Computed values

DFT (PBEsol) predicts that the band of the rock of CH3 bonded to N (mixed with the rock of CH3 bonded to C; the higher in wavenumber of 2 such; 2 modes per cell) at the reacting site before the step (O)2Hf(NEtMe)2* + H2O → (O)2Hf(NEtMe)(OH)* + HNEtMe (earlier: Hf(NEtMe)4 binds at O-H and loses NEtMe as HNEtMe, then the grafted group loses NEtMe as HNEtMe to another O-H) on amorphous SiO2 with 4.1 OH per nm² (1.5 nm² cell) (remark: such values missed their lab check in r2SCAN+rVV10; one small patch, and a learned potential made the glass) has an intensity-weighted band centre (harmonic) of 1194 cm^-1.